Formula  Symmetry  Theory  Mean density of states in a window of roughly ±0.4 eV centred on EF [states/eV per atom]
CoNi2PdTe6  R3  LDA  0.620